With DFT (LDA), we obtain for TiNiSi2 (P4/nmm) a V/N of 12.8 A^3/atom.
Calculations on K4AuI2Cl (P2/m) with MACE-MPA-0+D3(BJ) (machine-learned potential) yield a V/N of 37.9 A^3/atom.
With DFT (r2SCAN), we obtain for Mg3ZnO4 (P4/nmm) a V/N of 9.4 A^3/atom.
Calculations on W3VC4 (Pmm2) with DFT (PBEsol) yield a V/N of 10.0 A^3/atom.
Calculations on NaRhTe2 (R-3m) with DFT (PBEsol) yield a V/N of 24.9 A^3/atom.
Calculations on TiRhCoNi (Pmmm) with SOGGA11 yield a V/N of 13.1 A^3/atom.
With DFT (r2SCAN), we obtain for BaIrZn3 (I4mm) a V/N of 21.8 A^3/atom.
Calculations on LaY3O6 (Cm) with DFT (PBEsol) yield a V/N of 13.9 A^3/atom.